formula & symmetry & theory & result \\
\hline
orthorhombic Y2FeSnO7 & Imma & r2SCAN+U & density 5.79 g/cm³; energy above competing phases 34 meV/atom; states at Fermi level 0.15 per eV per atom \\
cubic ZrMnNi4 & F-43m & r²SCAN & density 8.24 g/cm³; energy above competing phases -7 meV/atom; cohesive energy 4.97 eV/atom; states at Fermi level 0.61 per eV per atom \\